LDA run on MnLiCs2C6N6 in Fm-3m, [110] axis strained uniaxially by -3% (remark: doubtful) finished: N(E) within ~0.4 eV of EF = 0.233 states/eV per atom, spin polarization near EF = -99.94 %
PBE run on HfTi2VO8 in P2, +1% uniaxial strain along [010] (remark: doubtful) finished: N(E) within ~0.4 eV of EF = 0.261 states/eV per atom, spin polarization near EF = 92.83 %
r2SCAN+D3(BJ) run on ReMoS4 in C2/m, [001] axis strained uniaxially by +1% finished: N(E) within ~0.4 eV of EF = 0.406 states/eV per atom, E_strain = 0.794 meV atom⁻¹, longitudinal stress in uniaxial tension (+) or compression (−) = 1.424 GPa
LDA run on antiperovskite MgCCo3 in Pm-3m, spin polarisation off finished: N(E) within ~0.4 eV of EF = 0.986 states/eV per atom